Computed values

At the r2SCAN+rVV10 level, a gain peak (mostly the O-H stretch of hydrogen-bonded OH bonded to two Hf; the higher in wavenumber of 2 such) in the infrared difference spectrum (after less before, reacting groups only, field normal to the surface, 20 cm-1 line width) of the step O-H* + O-Hf(OH)3* → (O)2Hf(OH)2* + H2O (earlier: HfCl4 binds at O-H and loses Cl as HCl, then H2O replaces the grafted group's Cl with OH, releasing HCl (three times)) on hydroxylated monoclinic HfO2(-111) slab carrying 2.3 bridging and 2.3 terminal OH groups per square nanometer (cell area 1.3 nm²) (remark: such values missed their lab check in r2SCAN+rVV10; the product may have lower forms) shows a wave number (harmonic) of 3647 cm^-1.
According to rev-vdW-DF2, the band of the skeletal bend at N bonded to two C, Hf and Zn (mixed with the skeletal bend at Hf bonded to three N and O; Zn-N stretch of N bonded to two C, Hf and Zn; one mode per cell) at the reacting site after the step Zn-O-H* + Hf(NMe2)4 → Zn-O-Hf(NMe2)3* + HNMe2 (earlier: ZnMe2 binds at O-H and loses Me as CH4, then H2O replaces the grafted group's Me with OH, releasing CH4) on α-cristobalite SiO2(101) with 4.9 single silanols per nm² (1.6 nm² cell) (remark: such values missed their lab check in r2SCAN+rVV10; the product may have lower forms) has a wave number (harmonic) of 370 cm^-1.